Crystal, System, Functional, Remark, Result
an O vacancy with Mg in place of Hf beside it near the interface of amorphous HfO2 on amorphous In2O3, 0.6 Å into the amorphous In2O3 from interface 1, HSE06, one site in one model; this method missed its lab check, "isotropic hyperfine coupling constant A_iso of the 17O nucleus with the most spin density, charge state +1 -50.7 MHz"
Zn on Hf's site near the interface of amorphous HfO2 on amorphous InGaZn4O7, "1.0 Å into the amorphous HfO2 from interface 2, at a site bonded to 7 O", HSE06, one site in one model; this method missed its lab check, "isotropic hyperfine coupling constant A_iso of the 17O nucleus with the most spin density, charge state -1 -97.2 MHz"